First-principles data

compound, space group, method, volume [Å³ per atom]
Ga5PAs2Sb2, R3m, PET-MAD-S 1.6 (machine-learned potential), 24.7